Computed values

PBE0-D3(BJ)//ωB97X-D3(BJ) run on gaseous Ni(OH)(iPr-amd), name: (N,N'-diisopropylacetamidinato)(hydroxo)nickel (remark: the singlet is spin-contaminated, so the true gap may differ much) finished: electronic energy of the singlet relative to the triplet = 0.37 eV
ωB97M-V/C-PCM//B3LYP-D4 run on reaction of SiHF2(SiH3) with HOCl in water to give HCl and SiHF2(OSiH3), undissociated solutes at 1 mol L⁻¹ in pure water, no explicit solvent molecules (remark: checked against only a few measurements) finished: Gibbs energy of reaction at 25 °C = -472.6 kJ/mol
RPBE on rescaled r2SCAN geometries run on HfB2 in P6/mmm, Cl trapped at a vacancy of B (remark: not checked against measurements) finished: log10 of the vacancies per host atom needed to trap half of the Cl (100 °C) = -79.5, log10 of the vacancies per host atom needed to trap half of the Cl (400 °C) = -44.4, log10 of the vacancies per host atom needed to trap half of the Cl (800 °C) = -28.1
PBEsol (partly with r2SCAN force constants) + T-matrix and Boltzmann transport run on Si, Sr at a substitutional site, charge state +1, 1 unpaired electron, off-center Sr, free-carrier scattering neglected, defect concentration 1×10²⁰ cm⁻³ (remark: the same calculation in r2SCAN missed its lab check on dopants that give free carriers; leaves out scattering by the defect's spin or reorientation; rough, as its spin state depends on the k-points; rough, as an atom is too loosely held to be harmonic; rough, as it relaxed to another structure than r2SCAN's; that move may be an artifact of one k-point; sensitive to a small gap between the defect's levels) finished: mean phonon-defect scattering rate from the force-constant change alone (1 THz) = 32 ns⁻¹, mean phonon-defect scattering rate from the force-constant change alone (1.5 THz) = 25 ns⁻¹, mean phonon-defect scattering rate from the force-constant change alone (2 THz) = 25 ns⁻¹, mean phonon-defect scattering rate from the force-constant change alone (3 THz) = 250 ns⁻¹, mean phonon-defect scattering rate from the force-constant change alone (4 THz) = 210 ns⁻¹, mean phonon-defect scattering rate from the force-constant change alone (6 THz) = 190 ns⁻¹
r2SCAN run on amorphous In-Ga-Zn-O (In:Ga:Zn = 3:2:1), O atom (bonded to 1 In, 1 Ga and 1 Zn; 3.21 Å from the defect) at interstitial H (charge +1; as a hydroxyl; nearest metals Ga at 2.5 Å, In at 2.7 Å, Zn at 2.8 Å, Ga at 3.1 Å and In at 3.1 Å) (remark: such values missed their lab check; a learned potential made the glass; includes a lasting rearrangement of the glass) finished: quadrupole coupling C_Q of ¹⁷O = 6.07 MHz, field-gradient asymmetry η = 0.39
HSE06 run on ordered ZnSe0.25S0.75 in P-43m, B at the S position, chemically ordered alloy (remark: the host's gap may be too narrow) finished: transition level above valence band (0/-1) = 1.35 eV, transition level below conduction band (0/-1) = 1.69 eV, transition level above valence band (-1/-2) = 2.50 eV, transition level below conduction band (-1/-2) = 0.54 eV
transition-state theory with Eckart tunneling on PBE0-D3(BJ)//ωB97X-D3(BJ) (ωB97X-V for some structures) run on bimolecular oxidative-addition reaction between Ru(C6H6)(g) and HF(g) producing RuH(C6H6)F(g) (remark: the same calculation in ωB97M-V missed its lab check on rates; needs a change of spin, so may be far slower; may be far slower at low pressure; a path in another spin may be far faster) finished: log10 of the rate constant in cm³ molecule⁻¹ s⁻¹ (100 °C, triplet path, high-pressure limit) = -15.1, log10 of the rate constant in cm³ molecule⁻¹ s⁻¹ (200 °C, triplet path, high-pressure limit) = -14.3, log10 of the rate constant in cm³ molecule⁻¹ s⁻¹ (300 °C, triplet path, high-pressure limit) = -13.7, log10 of the rate constant in cm³ molecule⁻¹ s⁻¹ (400 °C, triplet path, high-pressure limit) = -13.2
optB88-vdW//rev-vdW-DF2 run on reaction MeCpH* → (MeCp)* + H* on Si-terminated HfSi(210) (axes b < c < a), MeCpH: 1-methylcyclopentadiene (remark: not checked against measurements) finished: reaction energy (each species adsorbed separately) = -0.67 eV
PBEsol ΔSCF on r2SCAN+rVV10 geometries run on amorphous HfO2 with 6.7 F per nm², F atom (bonded to 2 Hf of the surface) of reacted ClF3 (split into ClF2 (on Hf) and F (on Hf)), coverage 0.84 per nm² (remark: not checked against measurements; one small patch, and a learned potential made the glass; the surface is metastable, as it has a lower form; other products may be lower) finished: core-level F 1s binding-energy shift (relative to F bonded to Cl in gaseous ClF3, a mean over 3 such atoms) = -3.20 eV
PBEsol on r2SCAN+rVV10 geometries run on 8-formula-unit BaTiO3 perovskite supercell with 4 Sr substituted for Ba and 4 Hf for Ti, one SQS supercell relaxed to zero stress, P1 symmetry, pseudocubic a ≤ b ≤ c (remark: not checked against measurements) finished: mean Born effective charge of O along a = -2.92 e, mean Born effective charge of O along b = -2.89 e, mean Born effective charge of O along c = -2.90 e
r2SCAN+rVV10//rev-vdW-DF2 run on HCOOH* → COOH* + H* on acac-precovered Rh(211) (1.7 acac/nm²), 1.78 nm² cell, acac: acetylacetonate (remark: the same calculation in rev-vdW-DF2 missed its lab check on clean surfaces' barriers; no saddle, as the path falls straight to the products; the slab's lower magnetic state isn't used) finished: energy of the proposed path's top above the adsorbed reactant = 0.08 eV, energy of the proposed path's top above the separately adsorbed products = 1.12 eV
r2SCAN run on amorphous In-Zn oxide (In:Zn = 1:5), Zn atom (bonded to 4 O; 2.50 Å from the defect) at an O vacancy (charge +2; the missing O was bonded to 1 In and 3 Zn; nearest metals Zn at 2.2 Å, In at 2.3 Å, Zn at 2.3 Å, Zn at 2.5 Å and Zn at 3.3 Å) (remark: not checked against measurements; a learned potential made the glass; without the cell's charged background, about 0.2 eV higher per unit of positive charge; with the core hole its sign may differ) finished: initial-state Zn 1s binding-energy shift (relative to its element's mean in the defect-free film) = 0.06 eV, initial-state Zn 1s binding-energy shift (relative to the same atom without the defect) = 0.02 eV
r2SCAN on r2SCAN+rVV10 geometries run on freestanding rutile-type GeO2 (P42/mnm) nanosheet with (100) faces and a thickness of 6 cation layers, (2×2) cell, 3 H2O(ads)/51 Å² on each side (remark: the same calculation in r2SCAN+rVV10 missed its lab check) finished: surface energy (mean of both faces, relative to the crystal and free H2O at 0 K) = 0.11 J/m², energy change from the bare film (per H2O taken up, negative if favorable) = -1.140 eV
HISS run on monoclinic Ga2O3, P at the O position, on O bonded to 3 Ga at 1.91 Å on average, magnetization 1 μB per cell at charge 0 and 0 μB per cell at charge -1 (remark: one charge is never the lowest (negative U)) finished: mass-weighted displacement ΔQ between the charge states (0/-1) = 3.25 amu^½ Å, largest displacement of an atom between the charge states (0/-1) = 0.28 Å
r2SCAN run on NiAl in Pm-3m, vacancy-mediated Cd diffusion, substituting for Ni, as a complex with a vacant Ni site finished: Bader charge of Cd (at the transition state) = -1.00 e, magnetic moment of Cd (at the transition state) = 0 μB, relaxation volume (at the transition state) = 15.3 Å³, shortest Cd-Al distance (at the transition state) = 2.61 Å, shortest Cd-Ni distance (at the transition state) = 2.74 Å
LDA run on parallel bilayer of MgI2 midway between AbC AbC and AbC BcA stacking, stacking notation starts at the bottom, capitals mark anions (remark: not checked against measurements) finished: energy relative to AbC AbC stacking = 16.17 meV per unit cell, interlayer spacing between the facing atomic planes = 3.528 Å